Calculated properties

r2SCAN run on Ag2AuIn (I4/mmm) finished: Re εr at 633 nm wavelength = -22, imaginary permittivity ε″ at 633 nm = 16
r2SCAN run on Ag6Ba5 (Cmmm, No. 65) finished: formation energy = -0.26 eV/atom
r2SCAN run on B8Ge2H2K4O19 (C2/c, No. 15) finished: H–O nearest-neighbor distance = 0.97 Å, B–O nearest-neighbor distance = 1.36 Å, Ge–O nearest-neighbor distance = 1.73 Å, K–O nearest-neighbor distance = 2.66 Å
r²SCAN+rVV10 run on Cl6KLaPu (P-31c, No. 163) finished: energy above the ground-state hull = 103 meV per atom, cohesive energy = 4.34 eV/atom, density = 3.57 g cm⁻³, SOC-corrected formation energy = -2.448 eV/atom